Cs5AsP4S12 [P4_2/m] by r2SCAN+rVV10 => me* (∥ ab) 12 m0, electron effective mass me* along the c direction 1.9 m0
As2O2Cl6 [P2_1/c] by r2SCAN+rVV10 => electron eff. mass (8° off the (100) normal) 0.92 m0, effective electron mass in the b direction 1.3 m0, electron effective mass at 8° from the c axis 1.6 m0
ZnCr2O6 [C2/m] by r2SCAN+U => effective electron mass in the b direction 2.8 m0, effective electron mass in the a direction 14 m0
C16H16N2O4Zn [P2/c] by r2SCAN+rVV10 => electron eff. mass (27° off the (100) normal) 2.8 m0, effective electron mass in the b direction 5.0 m0, effective mass of electrons at an angle of 6° to [10−1] 30 m0
C10H18I2O4Sn [C2/c] by r2SCAN+rVV10 => effective electron mass in the b direction 8.5 m0, effective mass of electrons at an angle of 21° to [101] 13 m0, electron effective mass at 22° from the c axis 31 m0
LiVO(CO3) [P2_1/c] by r2SCAN+U => effective electron mass in the a direction 3.7 m0, effective electron mass in the b direction 13 m0, electron effective mass me* along the c direction 22 m0
C6H10Cl2N2 [C2/c] by r2SCAN+rVV10 => electron effective mass me* along the c direction 3.8 m0, me* (⊥ bc) 8.7 m0, effective electron mass in the b direction 11 m0
EuBe2(BO3)2 [Fddd] by r2SCAN meta-GGA => effective electron mass in the a direction 0.36 m0, effective electron mass in the b direction 0.55 m0, electron effective mass me* along the c direction 0.68 m0
C15H22O [P2_1] by r2SCAN+rVV10 => effective electron mass in the a direction 14 m0, effective electron mass in the b direction 35 m0
K3Na2InBr6 [C2/m] by r2SCAN+rVV10 => effective electron mass in the b direction 0.51 m0, effective mass of electrons at an angle of 26° to the normal of the ab plane 1.0 m0, effective mass of electrons at an angle of 4° to [10−1] 2.8 m0
La2PuO6 [Immm] by r2SCAN meta-GGA => effective electron mass in the a direction 2.1 m0, effective electron mass in the b direction 2.2 m0, electron effective mass me* along the c direction 2.7 m0
CuNbO3 [R-3] by r2SCAN meta-GGA => me* (∥ ab) 2.4 m0, electron effective mass me* along the c direction 8.6 m0